| crystal | case | theory | remark | nearest-neighbour distance of He [angstrom] | CN(He) |
|---|---|---|---|---|---|
| single He atom inserted into amorphous TiN | average of cells, highest saddle of the minimax percolating path | r2SCAN meta-GGA | a learned potential made the glass | 1.91 | 5 |